Formula, Symmetry, Method, Result
monoclinic K3Na2LiTeO6, Cc, r2SCAN, elastic constant (C44) 18.4 GPa; elastic constant (C55) 53.6 GPa; elastic constant (C66) 27.0 GPa; elastic constant (C15) 6.1 GPa; elastic constant (C25) 0.0 GPa; elastic constant (C35) 1.4 GPa
orthorhombic RbBe2B2O4(BO3), Pmn21, r2SCAN, elastic constant (C11) 181 GPa; elastic constant (C12) 43.9 GPa; elastic constant (C13) 55.0 GPa; elastic constant (C22) 111 GPa; elastic constant (C23) 32.8 GPa; elastic constant (C33) 163 GPa
trigonal MgZnSeS, P3m1, r2SCAN, elastic constant (C11) 97.4 GPa; elastic constant (C12) 49.1 GPa; elastic constant (C13) 39.7 GPa; elastic constant (C33) 105 GPa; elastic constant (C44) 19.2 GPa; elastic constant (C14) -1.3 GPa
monoclinic Ba3CaMo2O9, C2, r²SCAN+U and HSE06, elastic constant (C46) 7.4 GPa